Computed values

Calculations on barium ditelluride in I4/mcm (+1% biaxial strain parallel to (001)) with GW (G₀W₀@PBE) yield a theoretical band gap of 1.05 eV.